When a B1-MgO/B1-BeO (111) superlattice (2 and 1 cation planes in turn, stress-free, space group P1, pseudocubic axes a ≤ b ≤ c, single domain at 0 K and fixed strain) is calculated with DFT (PBEsol) (remark: not checked against measurements; the rock-salt cell is probably only metastable; the rock-salt cell is far from its ideal form; functionals give different space groups; r2SCAN+rVV10 misses the rise in permittivity seen in real (Be,Mg)O films), the finite-field dielectric constant along the stacking direction between ±1 MV/cm is 9.83, the dielectric polarisation induced along the layer normal by a 1 MV cm⁻¹ field is 0.78 μC/cm2 and the dielectric energy density under a field of 1 MV/cm applied normal to the layers is 0.39 J/cm³.